Calculated properties

WS2 (2H, freestanding monolayer, 2% biaxial compression) with P in place of one S atom
functional: hybrid DFT (HSE06)
remark: depends on the cell's size; a lower bound, as the guest's own compounds aren't counted; not checked against measurements
formation energy for q = 0, W-rich, with μ_P set by black P: 0.93 eV
formation energy for q = 0, S-rich, with μ_P set by black P: 2.28 eV